Simulation summary

* MgLaIr2Ge2 in P-3m1, Ca substituting for La, 1 in 6: DFT (r2SCAN) density of states within about 0.4 eV of the Fermi level 0.452 states/eV per atom
* HgCu2GeSe3Te in Cm: vdW-DF3-opt2 density of states within about 0.4 eV of the Fermi level 0.158 states/eV per atom
* brownmillerite Al2Ca2O5, calcium-site silver, 1 in 8: r2SCAN+D3(BJ)-ATM substitution energy 7.37 eV
* Zr4C2AsSe in P-6m2: SevenNet-0 (machine-learned potential) volume 16.7 Å³/atom
* MgZrSb in P4/nmm, (001) surface, 14.7 Å film: HSE12+SOC calculated band gap 0.00 eV
* Ni4MgP2 in R-3m: DFT-PBEsol density of states within about 0.2 eV of the Fermi level 0.554 states/eV per atom
* Rh3MnHf4 in P4/mmm, (110) slab, 9.1 Å film: hybrid DFT (HSE06) work function 4.18 eV
* NiCo2Ti2Si4 in P-3m1, (11-20) slab, 5.7 Å film: DFT-PBEsol density of states within about 0.2 eV of the Fermi level 0.626 states/eV per atom